Computed values

thortveitite-type Sc2Ge2O7 (#12) | evGW0@r²SCAN | theoretical band gap: 7.21 eV
orthorhombic TiSi3C4 (#38) | GGA-PBEsol | theoretical smallest direct gap: 1.611 eV
tetragonal ScPt2Ga (#119) | r²SCAN+D3(BJ)-ATM+SOC | density of states within about 0.2 eV of the Fermi level: 0.317 states/eV per atom | mean Fermi velocity: 6.518 10⁵ m/s
monoclinic Mg3Te2S (#8) | B3PW91 | theoretical band gap: 2.93 eV
trigonal Ba3SrNb2O9 (#164), (0001)-plane biaxial strain: +2.4%, cell clamped out of plane | GLLB-SC | theoretical smallest direct gap: 5.409 eV
orthorhombic Ti3Mg5 (#47) | TM | density of states within about 0.2 eV of the Fermi level: 0.767 states/eV per atom | spin polarisation near the Fermi level: 16.52 % | largest spin moment on one atom: 0.745 μB
tetragonal LaAgSi (#109) | r2SCAN meta-GGA (remark: without LO-TO splitting) | highest zone-center phonon: 288 cm⁻¹
Sc3As2Bi (P-3m1) | r2SCAN meta-GGA | formation energy: -1.35 eV per atom